Computed values

Formula  Symmetry  Theory  Bulk modulus K [GPa]
ZrTa3Pt2Ge4  P-1  PET-OMAD-S (machine-learned potential)  171
CaAuAl4Ge2  R-3m  PET-OMat-S (machine-learned potential)  70